Task: estimate the hybrid DFT (HSE06) result for Ir3Si2Ta (space group P4/mmm, No. 123).
Answer: mean atomic volume 14 Å^3/atom

Task: estimate the DFT-PBEsol result for SrInAlGe2 (space group P3m1).
Answer: stiffness matrix element C33 82.83 GPa, stiffness matrix element C44 25.17 GPa, νH 0.261, polycrystalline P-wave velocity 4.251 km/s, transverse sound velocity vt of the polycrystalline aggregate 2.418 km/s and Debye characteristic temperature from elastic data 275.9 K

Task: estimate the DFT (r2SCAN) result for the (010) face of Au5Cu6Ni (space group Cmmm, No. 65) (slab thickness = 5.8 Å).
Answer: theoretical Eg 0.0 eV

Q: What does optB86b-vdW give for a Hf atom occupying a Ta lattice site in Ta2TiW3 (space group P4/mmm, No. 123) (substituted fraction x = 1/8) (remark: doubtful: it includes the strain energy of another functional's geometry)?
A: The substitution energy E_sub is 0.6 eV.